Relaxed structures from a DFT study of the ligand transfer F* + Hacac → acac* + HF, which hands acac to the added Ga atom (originally bonded to 6 F) on GaF3(01-12) with one added GaF3 unit

They can include metastable forms and reference structures, such as a clean host or a free molecule. Learned potentials proposed many of the starting structures, and made any amorphous part.

A slab (C5F147Ga49H8O2), relaxed in r2SCAN+rVV10 with the first 56 atoms held:
211
Lattice="14.2072 0 0 0.9766 14.1736 0 0 0 30" pbc="T T F"
F 6.819 0.623 6
F 13.922 0.623 6
F 3.511 4.167 6.001
F 10.614 4.166 6
F 7.306 7.71 6
F 14.411 7.71 6
F 3.999 11.253 6
F 11.103 11.253 6
F 2.131 0.551 7.268
F 9.235 0.551 7.268
F 4.355 1.89 7.332
F 11.459 1.89 7.331
F 5.927 4.095 7.269
F 13.031 4.095 7.268
F 1.047 5.433 7.332
F 8.151 5.433 7.331
F 2.62 7.638 7.269
F 9.723 7.638 7.268
F 4.843 8.977 7.332
F 11.947 8.977 7.331
F 6.415 11.182 7.269
F 13.519 11.181 7.269
F 1.536 12.52 7.332
F 8.639 12.52 7.331
Ga 0.254 0.226 7.605
Ga 7.357 0.226 7.605
Ga 4.05 3.77 7.606
Ga 11.153 3.77 7.605
Ga 0.742 7.313 7.606
Ga 7.846 7.313 7.605
Ga 4.538 10.857 7.606
Ga 11.642 10.857 7.605
Ga 3.792 0.278 8.02
Ga 10.896 0.278 8.02
Ga 0.484 3.821 8.02
Ga 7.588 3.821 8.02
Ga 4.28 7.365 8.02
Ga 11.384 7.365 8.02
Ga 0.973 10.908 8.02
Ga 8.076 10.908 8.02
F 7.137 2.047 8.249
F 14.241 2.047 8.249
F 2.252 3.317 8.225
F 9.355 3.317 8.225
F 3.829 5.591 8.25
F 10.933 5.591 8.249
F 6.048 6.86 8.226
F 13.151 6.86 8.225
F 7.626 9.134 8.249
F 14.729 9.134 8.25
F 2.74 10.403 8.226
F 9.844 10.403 8.225
F 4.318 12.678 8.249
F 11.421 12.678 8.249
F 6.536 13.947 8.225
F 13.639 13.947 8.225
F 11.677 3.444 9.46
F 4.571 3.45 9.468
F 1.248 6.994 9.481
F 8.354 6.986 9.461
F 5.066 10.527 9.457
F 12.149 10.555 9.492
F 1.757 14.074 9.463
F 8.814 14.121 9.521
F 3.436 0.883 9.714
F 10.538 0.87 9.714
F 7.206 4.415 9.709
F 14.324 4.41 9.714
F 3.928 7.967 9.713
F 11.001 7.988 9.69
F 7.7 11.518 9.7
F 14.784 11.528 9.694
F 9.564 4.434 10.848
F 11.908 5.781 10.846
F 8.592 9.325 10.846
F 2.952 11.514 10.81
F 12.884 0.884 10.863
F 1.016 2.229 10.892
F 8.113 2.237 10.938
F 2.462 4.42 10.861
F 4.836 5.785 10.886
F 6.26 7.994 10.901
F 13.369 7.959 10.933
F 1.51 9.315 10.861
F 10.064 11.525 10.9
F 5.296 12.874 10.873
F 12.428 12.859 10.91
F 5.778 0.905 10.951
Ga 0.471 0.455 11.216
Ga 4.267 4.011 11.222
Ga 11.364 4.005 11.212
Ga 8.057 7.553 11.215
Ga 4.751 11.097 11.203
Ga 7.579 0.464 11.347
Ga 0.982 7.532 11.256
Ga 11.864 11.099 11.281
Ga 11.598 7.558 11.429
Ga 1.206 11.093 11.421
Ga 4.029 0.476 11.487
Ga 11.135 0.466 11.484
Ga 0.721 4.002 11.485
Ga 7.816 4.018 11.469
Ga 4.522 7.558 11.491
Ga 8.305 11.102 11.452
F 2.217 0.041 11.82
F 9.35 0.009 11.828
F 3.72 2.306 11.847
F 10.835 2.301 11.829
F 6.008 3.601 11.842
F 13.114 3.588 11.822
F 7.507 5.85 11.827
F 2.744 7.083 11.802
F 9.791 7.125 11.788
F 4.208 9.391 11.84
F 11.301 9.374 11.816
F 13.633 10.648 11.828
F 6.49 10.669 11.81
F 0.931 12.919 11.84
F 7.986 12.903 11.846
F 0.425 5.815 11.853
F 0.106 1.053 13.014
F 3.883 4.658 12.99
F 11.006 4.651 12.988
F 0.774 8.103 13.024
F 7.79 8.187 13.019
F 4.359 11.738 12.973
F 7.301 1.007 13.144
F 11.576 11.676 13.081
F 4.522 0.118 13.249
F 11.707 0.153 13.226
F 1.263 3.639 13.244
F 8.389 3.727 13.212
F 11.908 7.154 13.21
F 8.84 10.697 13.187
F 1.823 10.832 13.164
F 5.03 7.251 13.273
F 12.265 9.453 14.349
F 2.44 0.988 14.432
F 9.607 1.098 14.409
F 11.971 2.458 14.437
F 13.392 4.527 14.429
F 6.254 4.63 14.432
F 8.691 6.018 14.403
F 6.725 11.671 14.391
F 13.909 11.827 14.401
F 9.093 13.027 14.383
F 4.829 2.457 14.495
F 1.698 5.928 14.477
F 5.328 9.541 14.517
F 2.963 8.211 14.575
Ga 0.645 0.739 14.723
Ga 11.59 4.246 14.671
Ga 4.461 4.255 14.674
Ga 8.271 7.78 14.734
Ga 4.929 11.331 14.658
Ga 1.216 7.688 14.834
Ga 12.099 11.309 14.85
F 13.69 7.05 14.929
F 2.006 13.074 14.857
Ga 7.858 0.638 14.982
Ga 8.067 4.256 15.03
Ga 11.954 7.713 15.034
F 14.753 9.537 14.983
Ga 1.415 11.284 14.96
Ga 8.531 11.329 14.985
Ga 4.263 0.677 15.089
Ga 11.34 0.718 15.062
Ga 0.995 4.236 15.088
Ga 4.767 7.772 15.14
F 10.094 8.056 15.102
F 7.542 2.473 15.343
F 3.24 10.854 15.322
F 10.344 10.882 15.346
F 6.057 0.238 15.383
F 13.212 0.292 15.411
F 2.837 3.775 15.41
F 9.94 3.828 15.372
F 6.627 7.309 15.395
F 8.037 9.485 15.376
F 11.852 13.08 15.41
F 0.534 2.397 15.496
F 4.304 5.925 15.464
F 11.473 5.909 15.524
F 4.762 12.968 15.457
F 12.799 10.82 16.523
F 7.784 4.885 16.641
F 8.132 11.806 16.645
O 8.43 0.103 16.719
F 3.822 1.21 16.693
F 11.117 1.364 16.682
F 0.588 4.845 16.672
F 1.076 8.053 16.712
F 12.524 8.329 16.705
F 4.502 8.333 16.767
F 1.098 11.021 16.773
Ga 14.064 9.498 17.074
H 9.575 12.216 17.429
H 9.025 2.724 17.477
C 8.705 0.668 17.84
H 7.342 2.303 17.77
O 10.337 11.92 17.98
C 8.366 2.095 18.078
F 13.982 9.589 18.797
C 10.749 12.816 18.836
C 10.348 14.137 18.856
H 8.495 2.363 19.123
H 12.514 11.751 19.301
H 9.701 0.55 19.702
C 11.705 12.264 19.827
H 11.206 11.503 20.43
H 12.114 13.036 20.472

A slab (C5F147Ga49H8O2), relaxed in r2SCAN+rVV10 with the first 56 atoms held:
211
Lattice="14.2072 0 0 0.9766 14.1736 0 0 0 30" pbc="T T F"
F 6.819 0.623 6
F 13.922 0.623 6
F 3.511 4.167 6.001
F 10.614 4.166 6
F 7.306 7.71 6
F 14.411 7.71 6
F 3.999 11.253 6
F 11.103 11.253 6
F 2.131 0.551 7.268
F 9.235 0.551 7.268
F 4.355 1.89 7.332
F 11.459 1.89 7.331
F 5.927 4.095 7.269
F 13.031 4.095 7.268
F 1.047 5.433 7.332
F 8.151 5.433 7.331
F 2.62 7.638 7.269
F 9.723 7.638 7.268
F 4.843 8.977 7.332
F 11.947 8.977 7.331
F 6.415 11.182 7.269
F 13.519 11.181 7.269
F 1.536 12.52 7.332
F 8.639 12.52 7.331
Ga 0.254 0.226 7.605
Ga 7.357 0.226 7.605
Ga 4.05 3.77 7.606
Ga 11.153 3.77 7.605
Ga 0.742 7.313 7.606
Ga 7.846 7.313 7.605
Ga 4.538 10.857 7.606
Ga 11.642 10.857 7.605
Ga 3.792 0.278 8.02
Ga 10.896 0.278 8.02
Ga 0.484 3.821 8.02
Ga 7.588 3.821 8.02
Ga 4.28 7.365 8.02
Ga 11.384 7.365 8.02
Ga 0.973 10.908 8.02
Ga 8.076 10.908 8.02
F 7.137 2.047 8.249
F 14.241 2.047 8.249
F 2.252 3.317 8.225
F 9.355 3.317 8.225
F 3.829 5.591 8.25
F 10.933 5.591 8.249
F 6.048 6.86 8.226
F 13.151 6.86 8.225
F 7.626 9.134 8.249
F 14.729 9.134 8.25
F 2.74 10.403 8.226
F 9.844 10.403 8.225
F 4.318 12.678 8.249
F 11.421 12.678 8.249
F 6.536 13.947 8.225
F 13.639 13.947 8.225
F 11.676 3.444 9.462
F 4.571 3.451 9.469
F 1.248 6.994 9.481
F 8.353 6.989 9.464
F 5.067 10.526 9.456
F 12.149 10.553 9.491
F 1.759 14.072 9.46
F 8.815 14.122 9.52
F 3.429 0.892 9.708
F 10.527 0.882 9.706
F 7.213 4.409 9.715
F 14.323 4.41 9.714
F 3.928 7.966 9.713
F 11 7.985 9.691
F 7.712 11.507 9.71
F 14.783 11.53 9.693
F 12.883 0.887 10.846
F 11.909 5.778 10.849
F 2.952 11.515 10.808
F 5.777 0.907 10.945
F 1.015 2.23 10.89
F 8.117 2.238 10.944
F 2.462 4.421 10.863
F 9.564 4.432 10.86
F 4.836 5.785 10.888
F 6.261 7.994 10.905
F 13.369 7.957 10.932
F 1.51 9.316 10.862
F 8.597 9.325 10.865
F 10.064 11.524 10.908
F 5.293 12.875 10.861
F 12.426 12.859 10.9
Ga 0.468 0.456 11.211
Ga 4.268 4.012 11.222
Ga 11.365 4.005 11.213
Ga 8.058 7.553 11.221
Ga 4.752 11.098 11.201
Ga 7.578 0.466 11.344
Ga 0.982 7.532 11.255
Ga 11.863 11.097 11.278
Ga 11.598 7.556 11.43
Ga 1.207 11.095 11.42
Ga 4.025 0.477 11.47
Ga 11.131 0.468 11.461
Ga 0.721 4.003 11.485
Ga 7.817 4.017 11.484
Ga 4.522 7.559 11.491
Ga 8.309 11.101 11.479
F 2.213 0.041 11.812
F 9.352 0.01 11.824
F 3.719 2.306 11.844
F 10.839 2.3 11.831
F 6.007 3.601 11.848
F 13.114 3.587 11.824
F 7.508 5.85 11.833
F 2.743 7.083 11.803
F 9.793 7.121 11.791
F 4.207 9.391 11.838
F 11.302 9.371 11.815
F 6.489 10.67 11.812
F 13.633 10.65 11.827
F 0.927 12.922 11.837
F 0.425 5.815 11.854
F 7.985 12.909 11.851
F 0.101 1.056 13.009
F 11.004 4.644 12.993
F 3.882 4.655 12.992
F 0.77 8.101 13.023
F 7.791 8.184 13.027
F 4.358 11.739 12.968
F 7.308 1.021 13.141
F 11.575 11.669 13.077
F 4.514 0.111 13.228
F 11.723 0.166 13.197
F 1.26 3.638 13.246
F 8.376 3.727 13.235
F 11.911 7.148 13.21
F 8.842 10.715 13.219
F 1.824 10.84 13.163
F 5.026 7.248 13.273
F 12.262 9.453 14.34
F 2.435 0.993 14.413
F 9.605 1.118 14.392
F 13.385 4.525 14.426
F 8.686 6.017 14.429
F 6.729 11.665 14.377
F 13.912 11.826 14.404
F 9.11 13.032 14.398
F 4.821 2.455 14.493
F 11.968 2.464 14.486
F 6.252 4.619 14.458
F 1.695 5.929 14.479
F 5.327 9.536 14.511
F 2.96 8.212 14.573
Ga 4.941 11.327 14.65
Ga 0.641 0.74 14.717
Ga 4.458 4.258 14.678
Ga 11.582 4.264 14.681
Ga 8.268 7.784 14.745
Ga 1.213 7.692 14.835
Ga 12.097 11.3 14.844
F 13.689 7.05 14.931
F 2.002 13.08 14.874
Ga 7.862 0.646 14.974
Ga 11.338 0.717 15.009
Ga 11.953 7.716 15.032
F 14.754 9.539 14.976
Ga 1.418 11.281 14.962
Ga 8.536 11.348 15.046
Ga 4.251 0.672 15.054
Ga 0.991 4.238 15.087
Ga 8.069 4.25 15.068
Ga 4.764 7.773 15.14
F 10.097 8.061 15.091
F 6.05 0.222 15.314
F 3.246 10.86 15.316
F 11.843 13.085 15.338
F 13.2 0.3 15.396
F 7.547 2.47 15.4
F 2.834 3.775 15.415
F 9.944 3.829 15.388
F 6.62 7.311 15.398
F 8.046 9.483 15.399
F 10.352 10.897 15.399
F 4.762 12.968 15.446
F 0.537 2.394 15.498
F 4.296 5.928 15.465
F 11.471 5.919 15.536
F 12.795 10.82 16.52
O 8.499 0.221 16.72
F 3.825 1.18 16.675
F 11.08 1.236 16.688
F 0.573 4.846 16.668
F 7.778 4.892 16.669
F 1.071 8.06 16.712
F 12.518 8.334 16.702
F 8.054 11.827 16.666
F 4.493 8.337 16.766
F 1.101 11.011 16.776
Ga 14.06 9.504 17.083
H 6.417 1.604 17.51
H 11.537 14.045 17.519
H 6.796 14.142 17.762
C 7.924 0.13 17.864
C 6.566 0.695 18.089
O 11.719 13.282 18.117
F 13.96 9.564 18.805
C 9.507 13.623 18.934
C 10.761 13.045 18.97
H 6.4 0.898 19.144
H 11.619 11.214 19.571
H 8.88 13.455 19.799
C 11.164 12.093 20.033
H 10.325 11.795 20.654
H 11.939 12.549 20.654

A slab (C5F147Ga49H8O2), relaxed in r2SCAN+rVV10 with the first 56 atoms held:
211
Lattice="14.2072 0 0 0.9766 14.1736 0 0 0 30" pbc="T T F"
F 6.819 0.623 6
F 13.922 0.623 6
F 3.511 4.167 6.001
F 10.614 4.166 6
F 7.306 7.71 6
F 14.411 7.71 6
F 3.999 11.253 6
F 11.103 11.253 6
F 2.131 0.551 7.268
F 9.235 0.551 7.268
F 4.355 1.89 7.332
F 11.459 1.89 7.331
F 5.927 4.095 7.269
F 13.031 4.095 7.268
F 1.047 5.433 7.332
F 8.151 5.433 7.331
F 2.62 7.638 7.269
F 9.723 7.638 7.268
F 4.843 8.977 7.332
F 11.947 8.977 7.331
F 6.415 11.182 7.269
F 13.519 11.181 7.269
F 1.536 12.52 7.332
F 8.639 12.52 7.331
Ga 0.254 0.226 7.605
Ga 7.357 0.226 7.605
Ga 4.05 3.77 7.606
Ga 11.153 3.77 7.605
Ga 0.742 7.313 7.606
Ga 7.846 7.313 7.605
Ga 4.538 10.857 7.606
Ga 11.642 10.857 7.605
Ga 3.792 0.278 8.02
Ga 10.896 0.278 8.02
Ga 0.484 3.821 8.02
Ga 7.588 3.821 8.02
Ga 4.28 7.365 8.02
Ga 11.384 7.365 8.02
Ga 0.973 10.908 8.02
Ga 8.076 10.908 8.02
F 7.137 2.047 8.249
F 14.241 2.047 8.249
F 2.252 3.317 8.225
F 9.355 3.317 8.225
F 3.829 5.591 8.25
F 10.933 5.591 8.249
F 6.048 6.86 8.226
F 13.151 6.86 8.225
F 7.626 9.134 8.249
F 14.729 9.134 8.25
F 2.74 10.403 8.226
F 9.844 10.403 8.225
F 4.318 12.678 8.249
F 11.421 12.678 8.249
F 6.536 13.947 8.225
F 13.639 13.947 8.225
F 4.573 3.44 9.461
F 11.67 3.444 9.464
F 1.246 6.99 9.478
F 8.357 6.99 9.463
F 5.039 10.562 9.502
F 12.15 10.561 9.493
F 1.747 14.076 9.468
F 8.858 14.084 9.464
F 3.404 0.869 9.71
F 10.525 0.869 9.715
F 7.212 4.425 9.709
F 14.32 4.405 9.715
F 3.929 7.959 9.711
F 11.006 7.988 9.691
F 7.724 11.523 9.708
F 14.798 11.536 9.693
F 5.761 0.891 10.837
F 12.87 0.886 10.874
F 1.007 2.225 10.899
F 8.113 2.251 10.874
F 2.46 4.413 10.859
F 9.562 4.435 10.867
F 4.841 5.77 10.867
F 11.911 5.779 10.851
F 6.269 7.984 10.902
F 13.37 7.957 10.935
F 1.511 9.314 10.851
F 8.619 9.331 10.866
F 2.969 11.525 10.881
F 10.072 11.543 10.904
F 5.294 12.862 10.933
F 12.405 12.872 10.922
Ga 0.462 0.451 11.224
Ga 7.56 0.474 11.214
Ga 4.267 4.007 11.211
Ga 11.367 4.009 11.218
Ga 8.065 7.561 11.218
Ga 0.987 7.532 11.253
Ga 4.761 11.082 11.31
Ga 11.866 11.098 11.285
Ga 11.601 7.559 11.432
Ga 1.212 11.093 11.419
Ga 4.019 0.47 11.47
Ga 11.119 0.475 11.49
Ga 0.719 4.001 11.487
Ga 7.816 4.024 11.476
Ga 4.526 7.541 11.483
Ga 8.319 11.112 11.475
F 2.209 0.049 11.839
F 9.305 0.068 11.836
F 3.727 2.302 11.829
F 10.823 2.308 11.834
F 6.013 3.591 11.834
F 13.111 3.585 11.827
F 7.517 5.849 11.841
F 2.743 7.062 11.791
F 9.797 7.114 11.782
F 4.201 9.353 11.847
F 11.3 9.374 11.817
F 6.531 10.642 11.812
F 13.633 10.65 11.817
F 0.914 12.921 11.841
F 8.006 12.945 11.837
F 0.422 5.813 11.852
F 0.077 1.048 13.022
F 7.173 1.137 12.979
F 3.89 4.636 12.987
F 11.001 4.641 12.999
F 0.771 8.105 13.018
F 7.817 8.19 13.025
F 4.475 11.624 13.111
F 11.587 11.674 13.085
F 4.577 0.193 13.22
F 11.649 0.172 13.247
F 1.257 3.63 13.245
F 8.355 3.683 13.239
F 11.895 7.149 13.215
F 5.04 7.171 13.247
F 1.802 10.827 13.158
F 8.885 10.792 13.215
F 12.26 9.443 14.346
F 2.42 1.051 14.419
F 9.535 1.106 14.431
F 13.383 4.507 14.429
F 8.688 6.005 14.418
F 5.341 9.458 14.425
F 6.794 11.705 14.392
F 13.907 11.832 14.407
F 11.933 2.448 14.484
F 4.847 2.456 14.51
F 6.267 4.583 14.459
F 1.698 5.916 14.461
F 2.965 8.188 14.529
F 9.126 13.138 14.495
Ga 0.628 0.749 14.728
Ga 7.739 0.754 14.671
Ga 11.582 4.247 14.686
Ga 4.458 4.256 14.677
Ga 8.276 7.776 14.744
Ga 1.221 7.681 14.822
F 13.693 7.039 14.913
Ga 1.419 11.282 14.949
Ga 5.034 11.261 14.917
Ga 12.108 11.297 14.855
F 1.984 13.098 14.895
Ga 11.96 7.707 15.04
F 14.741 9.532 14.991
Ga 4.237 0.692 15.058
Ga 11.313 0.704 15.096
Ga 0.992 4.236 15.087
Ga 8.076 4.256 15.076
Ga 4.77 7.768 15.091
F 10.094 8.046 15.123
Ga 8.547 11.373 15.053
F 3.195 10.822 15.297
F 4.7 13.07 15.302
F 6.106 0.291 15.39
F 13.185 0.316 15.429
F 2.836 3.762 15.409
F 9.93 3.833 15.384
F 6.634 7.3 15.397
F 8.041 9.499 15.355
F 10.356 10.889 15.358
F 11.831 13.068 15.402
F 0.517 2.403 15.512
F 7.597 2.422 15.46
F 4.312 5.914 15.455
F 11.476 5.906 15.537
F 12.796 10.797 16.531
F 3.859 1.173 16.701
F 10.959 1.295 16.701
F 0.588 4.857 16.666
F 7.76 4.881 16.675
F 1.103 8.033 16.689
F 4.457 8.238 16.749
F 12.543 8.313 16.707
O 5.561 10.861 16.703
F 8.217 11.835 16.712
F 1.089 11.036 16.77
Ga 14.083 9.488 17.068
H 6.785 9.686 17.131
H 3.252 12.123 17.337
O 7.067 9.06 17.838
H 4.575 13.168 17.825
C 5.047 11.106 17.863
C 4.078 12.217 18.04
F 14.108 9.508 18.792
C 6.363 9.313 18.907
C 5.428 10.332 18.964
H 3.685 12.238 19.053
H 6.429 7.391 19.745
H 4.931 10.512 19.905
C 6.659 8.416 20.045
H 7.727 8.448 20.272
H 6.083 8.678 20.927

A slab (C5F146Ga49H7O2), relaxed in r2SCAN+rVV10 with the first 56 atoms held:
209
Lattice="14.2072 0 0 0.9766 14.1736 0 0 0 30" pbc="T T F"
F 6.819 0.623 6
F 13.922 0.623 6
F 3.511 4.167 6.001
F 10.614 4.166 6
F 7.306 7.71 6
F 14.411 7.71 6
F 3.999 11.253 6
F 11.103 11.253 6
F 2.131 0.551 7.268
F 9.235 0.551 7.268
F 4.355 1.89 7.332
F 11.459 1.89 7.331
F 5.927 4.095 7.269
F 13.031 4.095 7.268
F 1.047 5.433 7.332
F 8.151 5.433 7.331
F 2.62 7.638 7.269
F 9.723 7.638 7.268
F 4.843 8.977 7.332
F 11.947 8.977 7.331
F 6.415 11.182 7.269
F 13.519 11.181 7.269
F 1.536 12.52 7.332
F 8.639 12.52 7.331
Ga 0.254 0.226 7.605
Ga 7.357 0.226 7.605
Ga 4.05 3.77 7.606
Ga 11.153 3.77 7.605
Ga 0.742 7.313 7.606
Ga 7.846 7.313 7.605
Ga 4.538 10.857 7.606
Ga 11.642 10.857 7.605
Ga 3.792 0.278 8.02
Ga 10.896 0.278 8.02
Ga 0.484 3.821 8.02
Ga 7.588 3.821 8.02
Ga 4.28 7.365 8.02
Ga 11.384 7.365 8.02
Ga 0.973 10.908 8.02
Ga 8.076 10.908 8.02
F 7.137 2.047 8.249
F 14.241 2.047 8.249
F 2.252 3.317 8.225
F 9.355 3.317 8.225
F 3.829 5.591 8.25
F 10.933 5.591 8.249
F 6.048 6.86 8.226
F 13.151 6.86 8.225
F 7.626 9.134 8.249
F 14.729 9.134 8.25
F 2.74 10.403 8.226
F 9.844 10.403 8.225
F 4.318 12.678 8.249
F 11.421 12.678 8.249
F 6.536 13.947 8.225
F 13.639 13.947 8.225
F 4.566 3.449 9.47
F 11.671 3.434 9.461
F 1.244 7.003 9.486
F 8.358 6.987 9.457
F 5.085 10.53 9.452
F 12.141 10.572 9.509
F 1.755 14.082 9.465
F 8.853 14.082 9.47
F 3.414 0.886 9.709
F 10.528 0.858 9.72
F 7.207 4.415 9.712
F 14.319 4.391 9.719
F 3.904 7.974 9.705
F 11.009 7.975 9.698
F 7.735 11.513 9.717
F 14.78 11.537 9.687
F 11.905 5.768 10.842
F 6.244 7.974 10.84
F 2.971 11.532 10.774
F 5.768 0.895 10.863
F 12.874 0.892 10.876
F 1.022 2.234 10.912
F 8.109 2.244 10.888
F 2.455 4.415 10.878
F 9.554 4.418 10.859
F 4.814 5.785 10.881
F 13.364 7.97 10.885
F 1.512 9.318 10.899
F 8.605 9.333 10.879
F 10.075 11.537 10.949
F 5.31 12.886 10.855
F 12.412 12.868 10.937
Ga 0.468 0.465 11.217
Ga 7.571 0.466 11.225
Ga 4.261 4.016 11.223
Ga 11.363 4.002 11.21
Ga 8.048 7.557 11.205
Ga 4.763 11.107 11.192
Ga 0.954 7.536 11.272
Ga 11.877 11.09 11.318
Ga 1.223 11.112 11.4
Ga 4.026 0.478 11.474
Ga 11.127 0.467 11.499
Ga 0.71 4.005 11.504
Ga 7.813 4.019 11.484
Ga 11.609 7.546 11.452
Ga 4.507 7.568 11.473
Ga 8.324 11.105 11.496
F 2.219 0.044 11.828
F 9.314 0.06 11.848
F 3.732 2.302 11.847
F 10.825 2.298 11.837
F 6.004 3.599 11.84
F 13.105 3.578 11.84
F 0.403 5.81 11.835
F 7.513 5.846 11.837
F 2.722 7.107 11.809
F 9.791 7.108 11.771
F 4.221 9.407 11.826
F 11.309 9.364 11.826
F 6.506 10.691 11.82
F 13.658 10.661 11.838
F 0.921 12.937 11.821
F 8.006 12.937 11.849
F 0.096 1.067 13.015
F 7.189 1.108 12.996
F 3.881 4.648 13.001
F 10.98 4.628 12.979
F 7.628 8.187 12.963
F 4.422 11.774 12.958
F 0.651 8.016 13.059
F 1.922 10.926 13.105
F 11.619 11.675 13.115
F 4.557 0.149 13.24
F 12.125 7.126 13.184
F 5.007 7.236 13.243
F 11.665 0.17 13.262
F 1.229 3.701 13.284
F 8.329 3.689 13.251
F 8.845 10.757 13.253
F 9.996 8.103 14.222
F 12.34 9.471 14.302
F 2.455 1.046 14.419
F 5.348 9.539 14.449
F 13.955 11.888 14.419
F 9.558 1.042 14.487
F 11.944 2.446 14.513
F 4.815 2.46 14.526
F 6.241 4.577 14.494
F 13.35 4.581 14.494
F 8.618 5.986 14.516
F 2.929 8.181 14.512
F 6.789 11.656 14.469
F 9.121 13.084 14.504
F 1.521 6.019 14.631
Ga 8.231 7.793 14.645
Ga 4.991 11.332 14.639
Ga 7.755 0.7 14.685
Ga 0.658 0.77 14.717
Ga 11.543 4.24 14.673
Ga 4.434 4.267 14.698
F 0.668 9.653 14.848
F 2.068 13.125 14.811
Ga 1.132 7.822 14.899
Ga 1.488 11.334 14.898
Ga 12.195 11.25 14.886
Ga 11.755 7.776 14.974
Ga 4.253 0.683 15.089
Ga 11.353 0.669 15.118
Ga 8.048 4.223 15.113
Ga 4.726 7.796 15.097
Ga 8.607 11.297 15.114
Ga 0.938 4.272 15.152
F 3.306 10.877 15.288
F 6.103 0.264 15.39
F 13.236 0.298 15.429
F 7.588 2.373 15.448
F 2.8 3.821 15.421
F 9.9 3.777 15.379
F 11.347 5.914 15.408
F 6.589 7.344 15.351
F 13.575 7.389 15.366
F 10.425 10.886 15.393
F 4.8 12.989 15.42
F 0.52 2.411 15.503
F 4.281 5.947 15.454
F 8.129 9.439 15.454
F 11.91 13.018 15.46
F 11.117 8.292 16.529
F 12.934 10.622 16.547
F 3.828 1.183 16.704
F 11.03 1.237 16.739
F 7.71 4.757 16.739
F 1.346 8.407 16.748
F 4.472 8.392 16.717
F 1.228 11.187 16.734
F 8.201 11.846 16.721
F 0.543 4.751 16.785
Ga 14.372 9.736 17.445
O 13.356 8.309 18.083
H 10.985 7.254 18.61
O 14.534 10.617 19.066
H 12.31 6.279 19.213
C 12.675 8.357 19.17
C 11.76 7.207 19.38
C 13.701 10.425 20.044
C 12.783 9.387 20.114
H 11.308 7.208 20.368
H 13.553 12.416 20.724
H 12.15 9.334 20.987
C 13.812 11.436 21.132
H 14.849 11.496 21.465
H 13.161 11.211 21.972
